{"compound": "NbWS₂Se₂", "space_group": "P3m1, #156", "system": "biaxial ε∥ = -2.4%, (0001) plane", "method": "DFT-LDA", "electronic density of states near the Fermi level (within about 0.2 eV) [states/eV per atom]": 0.468}
{"compound": "2H-gallium arsenide", "system": "-0.75% axial strain in the [11-20] direction", "method": "bond-order (force field)", "softest optical mode frequency at q = 0 (negative if unstable) [cm⁻¹]": 93.16}